DFT results

hexagonal Ba3Ir [P63/mcm] was studied in the Boltzmann equation for a metal (r2SCAN, scaled by Ziman's formula, with PBEsol's spin-orbit correction), where its ρph(77 K) from Ziman's formula (r2SCAN, with any SOC correction) equals 11.13 μΩ-cm. Mn2B3 [Cmcm] was studied in r²SCAN, where its volume-normalized absorption cross-section of a small spherical particle in water, averaged over λ = 400–700 nm equals 15.4 μm² per μm³. Within r²SCAN, ZrTiCo [Imma] is found to have a mean atomic volume of 16 A^3/atom. tetragonal spinel manganese orthotitanate was studied in r2SCAN+U with the gap of HSE06, with independent particles, where its k (film, λ = 365 nm) equals 0.30 and its thin-film refractive index (n) at λ = 365 nm equals 2.56. Experimentally, CdS (F-43m) has a band gap of 2.42 eV (sphalerite, 298 K). Within r2SCANh, zinc-blende CdS [F-43m] is found to have a theoretical bandgap of 2.1 eV. The (150) surface of SrNiAl4 [Cmcm] (no spin) was studied in r²SCAN, where its vacuum work function equals 3.5 eV. rhombohedral Sc2Zr5O13 [R3] was studied in an optimally tuned hybrid (PBE-based), where its optimally tuned αSR equals 24.4 % and its spread of the Wannier function used for tuning equals 1.14 Å². monoclinic Rh3Ge5 [P21/c] was studied in r²SCAN, where its density equals 8.56 g cm⁻³, its energy relative to competing phases equals 59 meV/atom and its E_coh equals 4.82 eV atom⁻¹. the (1 0 1) monoclinic MgZrNb2O8 surface [P2] was studied in r²SCAN, where its surface energy σ equals 1.7 J m-2. the (1 0 0) orthorhombic ThRe2Al10 surface [Cmcm] was studied in r²SCAN, where its surface energy σ equals 1.5 J m-2. Within r²SCAN, the (1 0 3) orthorhombic Y3NiGa10 surface [Pmmm] (spin polarization neglected) is found to have a vacuum work function of 3.9 eV. cubic KCo4Sb12 [Im-3] was studied in G0W0@r2SCAN, where its G0W0 quasiparticle lifetime of electrons 2 eV above the Fermi level equals 8.9 fs, its inelastic mean free path (IMFP) of 2 eV electrons from G₀W₀ equals 3.6 nm, its inelastic mean free path (IMFP) of 5 eV electrons from G₀W₀ equals 1.3 nm, its G0W0 quasiparticle lifetime of holes 2 eV below the Fermi level equals 9.7 fs and its hot-hole inelastic mean free path λh at 2 eV from one-shot GW equals 1.4 nm.